First-principles data

Cl–Ta pair (neutral atoms, isolated), pair energy minus the sum of the isolated-atom energies, lowest state found
functional: scalar-relativistic Hartree-Fock
remark: not checked against measurements
interaction energy (0.3 Å apart): 7252.5 eV
interaction energy (0.35 Å apart): 4843.8 eV
interaction energy (0.4 Å apart): 3353.7 eV
interaction energy (0.45 Å apart): 2361.7 eV
interaction energy (0.5 Å apart): 1690.1 eV
interaction energy (0.6 Å apart): 924.9 eV

monoclinic HfO2 in P21/c, Al on Hf's site next to interstitial F, charge -1, spin 1/2, about C1 symmetry, nucleus: Hf with 7 O at 2.08 to 2.28 Å and 1 F at 2.12 Å, 2.19 Å from the atom with the most spin
functional: PBEsol on HSE06 geometries
remark: this charge is never the stable one
net spin on the atom (in its Voronoi cell): -0.009 electrons

Mo(CH2CHCH2)* → Mo(CH2CCH2)* + H* on Mo(111)
functional: optB88-vdW//rev-vdW-DF2
remark: this method puts whole depositions too far uphill
reaction energy (each species adsorbed separately): 0.02 eV

polar orthorhombic ZrO2 (space group Pca2_1) with 6.25% of the cations replaced by Ta and 3.12% of the anions replaced by N, fully relaxed (zero stress), one Zr30Ta2O62N2 SQS realization, single ferroelectric domain, Voigt axes 1 ∥ long lattice vector and 3 ∥ P counted from fluorite
functional: hybrid DFT (HSE06)
remark: not checked against measurements
piezoelectric constant e33: -1.43 C/m²
piezoelectric constant e31: -2.36 C/m²
piezoelectric constant e32: -1.94 C/m²
piezoelectric constant e15: -0.41 C/m²
piezoelectric constant e24: 0.69 C/m²

single Mn atom on S-deficient freestanding monolayer 1T-ZrS2, one S atom removed from the top surface
functional: r2SCAN+rVV10
remark: this method missed its lab check; a site away from the opening is lower
binding energy (at its deepest site, against the free atom, positive if bound): 3.03 eV
energy relative to bulk Mn (at its deepest site): 0.42 eV
energy relative to an adatom on the pristine sheet (at its deepest site): -0.23 eV

GaN, nickel substitutional on gallium, neutral defect with 3 unpaired electrons, concentration 1 × 10²⁰ cm⁻³
functional: HSE06 (partly with r2SCAN force constants) + T-matrix and Boltzmann transport
remark: the same calculation in r2SCAN missed its lab check; leaves out scattering by the defect's spin or reorientation
lattice thermal conductivity at 300 K (perpendicular to c): 225 W/(m K)
lattice thermal conductivity at 300 K (along c): 218 W/(m K)

amorphous In-Ga-Zn oxide (In:Ga:Zn = 1:1:4), O atom (neighbours Zn at 1.92 Å (which has 4 O), Zn at 2.01 Å (4 O), In at 2.18 Å (4 O), In at 2.21 Å (6 O); 3.31 Å from the defect) at an O vacancy (charge +1; the missing O was bonded to 2 In and 2 Zn; nearest metals In at 1.7 Å, Zn at 2.0 Å, Zn at 2.3 Å, Ga at 3.0 Å and In at 3.1 Å)
functional: HSE06 on r2SCAN geometries
remark: a learned potential made the glass; this form is never the stable one in HSE06
net s spin on the atom (in its PAW sphere): 0.005 electrons
net p spin on the atom (in its PAW sphere): 0.047 electrons

amorphous oxide with a metal composition of In:Ga:Zn = 1:2:1, O atom (neighbours Ga at 1.84 Å (which has 4 O), Zn at 1.95 Å (4 O), Ga at 1.98 Å (5 O)), defect-free, melt-quenched sample 4
functional: DFT (r2SCAN)
remark: not checked against measurements; a learned potential made the glass
initial-state O 1s binding-energy shift (relative to its element's mean in the defect-free film): -0.06 eV

SiO2 on Si(001) (model 2), Si atom (bonded to 1 H at 1.50 Å, 1 O at 1.74 Å and 3 Si at 2.39 to 2.50 Å; bonded to the added H; 0.8 Å into the Si from the interface) at interstitial H (charge -1; at the interface) in a stack
functional: PBEsol ΔSCF on HSE06 geometries
remark: atoms' shifts narrowly missed their lab check; one small model of the interface; the frozen core made Si's shifts 12% too large in test molecules
core-level Si 2p binding-energy shift (relative to the mean line inside the Si without the defect): 0.11 eV
initial-state part of the Si 2p shift (relative to the mean line inside the Si without the defect): -0.21 eV
final-state (screening) part of the Si 2p shift (relative to the mean line inside the Si without the defect): 0.32 eV

gas-phase dissociation triaz⁻ → (CH3)2CHNN⁻ (as loosely held pieces) + NiPr, parent molecule: the neutral radical of the 1,3-diisopropyltriazenido ligand
functional: ωB97M-V//ωB97X-D3(BJ)
remark: not checked against measurements
dissociation energy at 0 K: 2.91 eV

anatase TiO2 co-doped with 1 Y and 1 Ta on Ti sites per 16 formula units, relaxed to zero stress, lowest-energy configuration sampled, SG P1, axes as in ideal anatase, a ≤ b
functional: r2SCAN+rVV10
remark: not checked against measurements; includes local shifts around the defects
mean polar displacement of Ti along a: 0.011 Å
mean polar displacement of Ti along b: 0.007 Å
mean polar displacement of Ti along c: 0.003 Å

interstitial F in amorphous In-Ga-Zn oxide (In:Ga:Zn = 2:2:1), at a site where it rests at charge -1 as a fluoride ion, with F bonded to Zn at 2.05 Å, In at 2.25 Å, In at 2.30 Å, Fermi level at the conduction band minimum, against ½F2
functional: DD-PBE0
remark: a learned potential made the glass; not checked against measurements; one site in one model
formation energy (charge -1): -4.29 eV

TaAs in I41md, free-standing 1.01 nm diameter [100] nanowire, 16 atoms per repeat, as Ta8As8, 300 K, current along the wire
functional: RPBE on rescaled r2SCAN geometries
remark: not checked against measurements; partly reconstructed from the ideal cut
ballistic conductance: 2.81 G₀
ballistic conductance per cross-sectional area: 0.264 ×10¹⁵ S/m²
ratio to the bulk's ballistic conductance per area: 6.53
ratio to the bulk's conductivity (at the same constant relaxation time): 2.80

Si–Si bond cleavage by water in the presence of aqueous ethylenediamine in the Si model cluster Si(SiH3)(OH)2-SiH3, 3 additional explicit water molecules, 1 M etchant, associative pathway, not the lowest path found
functional: LC-ωPBE-D3(BJ)/SMD//B3LYP-D4
remark: this method missed its lab check
Gibbs energy barrier at 25 °C (largest rise from the reactants or any minimum reached first): 60.8 kJ/mol

otherwise H-covered Si(001)-2×1, reaction BH2* + H* → BH* + H2(g) (elimination from an adsorbed fragment; the group's H leaves with the other site's H) at the two atoms of one dimer (Ge-BH2 and Ge-H), 2.36 nm² cell
functional: ωB97M-V//r2SCAN+rVV10
remark: not checked against measurements; other bonds change too; the surface rearranged as it relaxed
activation barrier (from the start of the path): 1.77 eV
reverse barrier (from the adsorbed products): 0.17 eV

the gas-phase dissociative electron attachment e⁻ + AlCl(OtBu) → AlCl + OtBu⁻
functional: r2SCAN-D4//ωB97X-D3(BJ)
remark: not checked against measurements
thermochemical threshold energy at 0 K: 1.34 eV

bare Co(0001) surface, C atom (in C4H10Ga; bonded to 2 H, C and Ga; one of 2 alike) of reacted GaEt3 (split into C4H10Ga (on Co) and C2H5 (on Co)), areal coverage of 1.19 per square nanometer
functional: r2SCAN ΔSCF on r2SCAN+rVV10 geometries
remark: its lab check passed, but had no case like this; other products may be lower
core-level C 1s binding energy (from the Fermi level, calibrated to one measured line): 283.17 eV

SiO2 in the amorphous state, reaction Si-O + CH3OH → Si-OCH3 + H-O of one molecule with one Si-O bond, mean from a sample of 3 typical bonds
functional: r2SCAN+rVV10
remark: barely checked against measurements; a learned potential made the glass; probably about 0.2 eV too low, to judge by coupled cluster on molecules
transition-state energy (relative to the free gas and the empty glass): 1.28 eV
activation barrier (from the molecule's lowest state beside the bond): 1.55 eV

wurtzite BeO in P63mc, arsenic substitutional on oxygen
functional: hybrid DFT (HSE06)
distance from the As atom to its nearest neighbour, Be (charge +1): 2.03 Å
displacement of the As atom from the lattice site (charge +1): 0.07 Å
distance from the As atom to its nearest neighbour, Be (charge 0): 2.00 Å
displacement of the As atom from the lattice site (charge 0): 0.07 Å
distance from the As atom to its nearest neighbour, Be (charge -1): 1.96 Å
displacement of the As atom from the lattice site (charge -1): 0.01 Å

an isolated pair of neutral He and Ne atoms, lowest electronic state found, relative to the separate atoms
functional: scalar-relativistic CCSD(T)
remark: the same calculation in r2SCAN missed its lab check on noble gases' repulsion below 80 eV
interaction energy (0.6 Å apart): 44.07 eV
interaction energy (0.7 Å apart): 32.03 eV
interaction energy (0.8 Å apart): 22.78 eV
interaction energy (0.9 Å apart): 15.60 eV
interaction energy (1 Å apart): 10.42 eV
interaction energy (1.1 Å apart): 6.872 eV

OsAl in Pm-3m, Cl bound to the Os vacancy, Cl coordinated by 8 Al and 5 Os, vacancy formation energy included, Cl referenced to Cl2 gas and removed Os to elemental Os
functional: DFT (r2SCAN)
remark: not checked against measurements
solution energy (without zero-point energy): 3.04 eV
solution energy (with zero-point energy): 3.05 eV

CH3C(O)O* → CH3CO* + O* on Rh(111)
functional: harmonic transition-state theory on RPBE//rev-vdW-DF2
log10 of the forward rate constant in s⁻¹ (200 °C): -2.8
log10 of the forward rate constant in s⁻¹ (300 °C): -0.2
log10 of the forward rate constant in s⁻¹ (400 °C): 1.6
log10 of the backward rate constant in s⁻¹ (300 °C, per site at unit coverages): 3.6

WC in P-6m2, free-standing 1.26 nm thick (10-10) film, 10 atomic layers, unlike faces with the top one C-terminated
functional: PBEsol + non-self-consistent spin-orbit coupling on rescaled r2SCAN geometries
remark: functionals differ widely on its moments
density of states at the Fermi level: 0.360 states/(eV atom)

pristine C54 TiSi2(001), C atom (bonded to 2 H, C and Ga; one of 2 alike) of intact adsorbed GaEt3, areal coverage of 0.64 per square nanometer
functional: RPBE ΔSCF on r2SCAN+rVV10 geometries
remark: not checked against measurements; the thin slab distorts; the surface is metastable, as it has a lower form; at best metastable, as a reacted form is lower
core-level C 1s binding-energy shift (relative to C bonded to 2 H, C and Ga in gaseous GaEt3, after adding the adsorbate-free surface's work function): -1.95 eV

In2O3 in the amorphous state, O atom (bonded to 4 In at 2.11 to 2.36 Å), defect-free, melt-quenched sample 2
functional: r2SCAN with semicore states
remark: such values missed their lab check; a learned potential made the glass
quadrupole coupling C_Q of ¹⁷O: 3.90 MHz

Si, substitutional palladium, charge +1, spin 1/2, about C3v symmetry, nucleus: Si with 4 Si at 2.34 to 2.35 Å, 2.34 Å from the atom with the most spin, mean of 3 alike
functional: DD-PBE0 on HSE06 geometries
net spin on the atom (in its Voronoi cell): 0.020 electrons

one rhenium atom on a suspended hexagonal BN single layer with a four-atom nanopore centred on a missing N site, its three neighbours also missing
functional: HSE06+rVV10 on r2SCAN+rVV10 geometries
remark: the same calculation in r2SCAN+rVV10 missed its lab check; a second code binds it more weakly
binding energy (at its deepest site, against the free atom, positive if bound): 9.67 eV

Mn at the Rh/TiN coincidence phase boundary with (111) planes facing each other and Ti-terminated TiN, solute coverage 1 atom per 1.00 nm², 16:13 coincidence cell, 13.9° rotation, TiN strained -0.4% and -0.4%
functional: DFT (r2SCAN)
remark: this method missed its lab check; an idealized interface, with no sites tried inside the TiN; the conductor would break within itself first
Rice-Wang change in the work of separation per solute atom (negative if embrittling) (solute on the TiN fracture surface): 1.28 eV
change in the work of separation per area (solute on the TiN fracture surface): 0.20 J/m²

amorphous Al2O3 film surface with an areal OH density of 7.2/nm², reaction O-[C3H9Si]* + Mo(NtBu)2(NMe2)2 → O-Mo(NtBu)2(NMe2)* + [C3H9Si]NMe2 (Mo(NtBu)2(NMe2)2 = bis(tert-butylimido)bis(dimethylamido)molybdenum) at a full inhibitor layer of (dimethylamino)trimethylsilane (bound by SiMe3(NMe2) + H* → SiC3H9* + C2H7N; 2.7 per nm²), 1.11 nm² supercell
functional: optB88-vdW//r2SCAN+rVV10
remark: not checked against measurements; crowded by its periodic images; one patch of a glass that a learned potential made; the slab has a lower form
activation barrier (from the adsorbed state): 2.33 eV

aqueous conversion of [In(C7H5O2)(H2O)5]²⁺ (octahedral, singlet, ligand bound by 1 carboxyl O) to [In(C7H5O2)(H2O)6]²⁺ (pentagonal bipyramidal, singlet, ligand bound by 1 carboxyl O), balanced by liquid water; ligand, in any protonation state: benzoate
functional: PBE0-D3(BJ)/SMD//B3LYP-D4 with no outer waters
remark: not checked against measurements
standard Gibbs energy change at 25 °C: 26.9 kJ/mol

gas-phase reaction TaCl4(OtBu) → TaCl3(OtBu) + Cl
functional: CCSD(T)//PBE0-D3(BJ)
bond dissociation enthalpy at 298 K: 377.6 kJ/mol

InGaZnO4 in the amorphous state, In atom (bonded to 5 O; 2.76 Å from the defect) at interstitial H (charge +1; as a hydroxyl; nearest metals Ga at 2.5 Å, In at 2.6 Å, In at 2.8 Å, Zn at 2.8 Å and Ga at 2.8 Å)
functional: DFT (r2SCAN)
remark: such values missed their lab check, which had only other elements; a learned potential made the glass
quadrupole coupling C_Q of ¹¹⁵In: -392 MHz
field-gradient asymmetry η: 0.39